Q: What does ωB97X-D3(BJ) give for the gas-phase abstraction Ir(MeCp)(chd) + F → Ir(cyclo[CH2CHCHCHCHCH])(MeCp) + HF (chd: 1,3-cyclohexadiene)?
A: The Hirshfeld partial charge on the Ir atom of the first product is 0.15 e, the r(F–H) for the bond formed in the second product is 0.93 angstrom, the MBO of the newly formed F–H bond in product 2 is 0.97 and the Hirshfeld charge on F in the second product is -0.22 e.